Calculated properties

compound & symmetry & case & functional & work function [eV] \\
\hline
AcIr$_2$Ga$_4$ (001) surface & Pnma & - & DFT-r2SCAN & 3.67 \\
Zr$_2$ZnAs (012) surface & P2$_1$/m & - & DFT-r2SCAN & 3.96 \\
Zr$_3$Co (001) surface & Cmcm & - & DFT-r2SCAN & 2.99 \\
HfZnGe$_2$ (113) surface & P4/nmm & - & DFT-r2SCAN & 4.41 \\
Ru3Os & P63/mmc & (30-31) surface & DFT-r2SCAN & 4.94 \\
Re$_2$Al (105) surface & I4/mmm & - & RPBE & 4.43 \\
RuRh$_4$ (110) surface & I4/m & - & DFT-r2SCAN & 4.54 \\
Fe3InSn2 & P6/mmm & (30-31) surface & DFT-r2SCAN & 4.31 \\